Computed values

Formula; Space group; Case; Theory; Remark; Result; expt.
Sc4ZrTi2O12; #148; -; HSE06; doubtful: it includes the strain energy of another functional's geometry; Sc4Ti3O12–Sc4Zr3O12 mixing energy (R-3 endmembers as reference) -6.518 meV atom⁻¹; -
Mg3ZnO4; #12; neutral zinc vacancy (VZn), 32-atom simulation cell; PBE+D3; -; "calculated largest energy gap near the Fermi level 3.701 eV; calculated occupied-unoccupied gap 0.000 eV"; -
Ca3SnTe4; #221; -; PBEsol; -; calculated energy gap 0.44 eV; -
NbC; P63/mmc; (11-20) surface, 6.2 Å film; r2SCAN; doubtful: it includes the strain energy of another functional's geometry; surface energy per unit area 3.09 J m-2; NbC (Fm-3m): mean surface energy 2.35 J/m²
A-type Y2O3 (11-20) surface; #164; 5.5 Å thick film; PBEsol; -; E_vac − E_VBM 3.89 eV; -
4H-Ge; P63/mmc; neutral Ge vacancy (site 2 of 2), under -3% of biaxial strain in the (0001) plane, 32-atom cell, from the pure elements; PBEsol; doubtful: it includes the strain energy of another functional's geometry; defect formation enthalpy ΔH_f 1.94 eV; -
α′-Ga2S3 (010) surface; #9; 9.6 Å thick film; LDA; -; calculated energy gap 1.72 eV; bulk Ga2S3 (Cc): band gap 3.2 eV
Hg2SSe (11-20) surface; #156; 8.5 Å thick film; PBE; -; E_vac − E_VBM 5.53 eV; -
YSc2N3; P-3m1; (10-10) surface, 11.3 Å film; r2SCAN; -; calculated energy gap 0.00 eV; -
B27 TiSi (100) surface; -; 16.3 Å thick film; LDA; -; electronic DOS in a window of about ±0.2 eV centered on the Fermi energy 0.533 states/eV per atom; -
In2AlPAs2; Cm; (010) surface, 4.2 Å film; MACE-MPA-0 (machine-learned potential); -; surface energy per unit area 0.48 J m-2; -
YGa2; #191; neutral gallium self-interstitial (Ga_{i}), 24-atom simulation cell; PBEsol; -; largest displacement of a host atom 1.231 Å; -
Cu2InAl3 (110) surface; #42; 6.5 Å thick film; WC; -; vacuum work function 4.27 eV; -
AgI; #119; neutral iodine vacancy (VI), +3% biaxial strain in the (001) plane, 32-atom supercell; optB86b-vdW; -; "calculated largest energy gap near the Fermi level 1.113 eV; calculated occupied-unoccupied gap 0.000 eV"; undoped AgI (phase not stated): band gap 2.9 eV (approximate)
Ag3Cu3Sn2; #25; cadmium substitutional on silver (CdAg) (site 1 of 2), ε_biaxial = -0.75%, strain plane (100) in the ordered-cell basis, Cd doping level 16.7%; r2SCAN; -; electronic DOS in a window of about ±0.4 eV centered on the Fermi energy 0.249 states/eV per atom; -
Ga3PAs2; Imm2; (010) surface, 6.0 Å film; PET-OMAD-S (machine-learned potential); -; surface energy per unit area 0.69 J m-2; -
Pb4S3Se (11-20) surface; #166; 10.5 Å thick film; HSE03; -; calculated energy gap 0.33 eV; -
KSbS2 (001) surface; #15; 8.9 Å thick film; PBEsol; -; E_vac − E_CBM 3.44 eV; -
CaSnF6; #148; gallium substitutional on tin (GaSn), 1 out of 4; PBE; -; "M_tot per cell 1 Bohr magnetons; maximum spin magnetic moment on a single atom 0.141 Bohr magnetons"; -
Nb2CN; R-3m; (10-10) surface, 5.4 Å film; PBEsol; -; "mean NN distance 2.018 Å; film thickness t from the outermost nuclear positions 4.361 Å; minimum distance between any two atoms 1.951 Å"; -
GeSnSSe (11-20) surface; #160; 4.0 Å thick film; LDA; -; E_vac − E_VBM 4.92 eV; -
Hg2ZnTe3; #44; -; PBE+D3; "doubtful: the pseudopotential, basis or grid may have caused an error; without LO-TO splitting"; highest-frequency Γ mode without LO–TO splitting 220 1/cm; -
Pt3Au2Cu; C2/m; -; EAM (force field); -; mean atomic volume 14.9 Å³/atom; -
EuCd2As2; #164; -; r2SCAN; doubtful; "electronic DOS in a window of about ±0.2 eV centered on the Fermi energy 0.093 states/eV per atom; spin polarization near the Fermi level 79.88 %"; -
wurtzite AlN; P63mc; (11-20) surface, 7.8 Å film; PBEsol; -; E_vac − E_CBM 3.07 eV; AlN (P63mc): electron affinity 1.9 eV
MoAlB MAB phase; -; -; LDA; -; electronic DOS in a window of about ±0.2 eV centered on the Fermi energy 0.237 states/eV per atom; -
NbWSe4; #187; neutral niobium-on-tungsten antisite (NbW), 24-atom simulation cell; r2SCAN+rVV10; -; "average outward breathing displacement of the defect's nearest neighbours 0.034 Å; largest displacement of a host atom 0.034 Å"; -
NiSi (100) surface; #59; 17.7 Å thick film; optB88-vdW; doubtful: it includes the strain energy of another functional's geometry; surface energy per unit area 1.57 J m-2; -
rock-salt InP; #225; oxygen substitutional on phosphorus (OP), 1 out of 16; r2SCAN; doubtful; electronic DOS in a window of about ±0.4 eV centered on the Fermi energy 0.349 states/eV per atom; -
orthorhombic ZnSb; Pbca; Te substituting for Sb, 1 in 16; r2SCAN; -; "a-axis lattice constant 6.236 Å; b lattice parameter 7.744 Å; c 8.141 Å; doped-site bond distance d_avg, averaged over the 5 nearest neighbours 2.857 Å; change in average atomic volume 0.504 %"; -
HfN; P63/mmc; -; PBEsol; -; "a-axis lattice constant 3.119 Å; c 5.382 Å; density ρ 14.10 g cm⁻³; mean NN distance 2.248 Å; minimum distance between any two atoms 2.248 Å"; HfN (Fm-3m): density 14 g/cm³
PAsO4; #62; sheet, 1 layer thick; GLLB-SC; doubtful; electron effective mass 2.10 m0; -